* gas-phase dissociative electron attachment e⁻ + OiPr → iPr⁻ + O, parent molecule: isopropoxyl radical: B2GP-PLYP-D3(BJ)//ωB97X-D3(BJ) (remark: not checked against measurements) 0 K thermochemical limit for the reaction 4.14 eV